| compound | space group | method | result |
|---|---|---|---|
| AlCuHg2Te4 | No. 121 | HSE06 | calculated minimum direct band gap 0.93 eV; bandgap calculated with spin–orbit coupling (SOC) 0.67 eV |
| HfSe6Ta2 | No. 12 | r2SCAN+D4 | shear modulus μ 25 GPa; E-modulus 60 GPa |